Simulation summary

Within r²SCAN, Al$_3$InSb$_4$ (aluminum indium antimonide) (P-43m) is found to have an E$_f$ of -0.26 eV atom⁻¹. BaAuAlGe$_2$ (barium gold aluminum germanide) (I4mm) was studied in MACE-MPA-0 (machine-learned potential), where its E$_f$ equals -0.46 eV atom⁻¹. Within rev-vdW-DF2, Y$_4$RuAg$_3$ intermetallic (P4/mmm) is found to have an E$_f$ of -0.37 eV atom⁻¹. Experiment gives CaSiF6 (tetragonal) a formation enthalpy of -3.659 eV/atom (298.15 K). CaSiF6 (R-3) was studied in r²SCAN, where its E$_f$ equals -3.77 eV atom⁻¹. LaHTeSe (Pm) was studied in rVV10, where its E$_f$ equals -1.04 eV atom⁻¹. As measured, Rb2TaCl6 (phase not stated) has a formation enthalpy of -1669 kJ/mol (single crystal, 298 K). Rb$_2$TaCl$_6$ (rubidium tantalum chloride) (Fm-3m) was studied in r²SCAN+SOC, where its E$_f$ equals -1.91 eV atom⁻¹. Within SOGGA11, SnGeSiO$_6$ (P312) is found to have an E$_f$ of -1.65 eV atom⁻¹. Within LAK, PbAl$_2$HfSe$_6$ (lead aluminum hafnium selenide) (R-3) is found to have an E$_f$ of -0.96 eV atom⁻¹. ScRhIr$_2$ intermetallic (P4/mmm) was studied in optB88-vdW, where its E$_f$ equals -0.66 eV atom⁻¹. CdCN$_2$ (I-42d) was studied in r²SCAN, where its E$_f$ equals 0.01 eV atom⁻¹. Y$_2$Se$_3$ (yttrium selenide) (C2/m) was studied in vdW-DF-cx (remark: doubtful: it includes the strain energy of another functional's geometry), where its E$_f$ equals -2.01 eV atom⁻¹. In experiments on MoB2 (phase not stated), the formation enthalpy is -23 kcal/mol (298 K). MoB$_2$ (molybdenum boride) (Pmmn) was studied in r²SCAN, where its E$_f$ equals -0.35 eV atom⁻¹. TiPTe (Immm) was studied in HSE, where its E$_f$ equals -0.83 eV atom⁻¹. Zr$_6$BSi$_2$ (P-62m) was studied in GGA-PBEsol, where its E$_f$ equals -0.67 eV atom⁻¹. Ba$_2$ScTiO$_6$ (barium scandium titanium oxide) (Fm-3m) was studied in LDA, where its E$_f$ equals -3.37 eV atom⁻¹. Within MACE-MPA-0+D3(BJ) (machine-learned potential), MgZn$_3$S$_2$Se$_2$ (R3m) is found to have an E$_f$ of -0.89 eV atom⁻¹.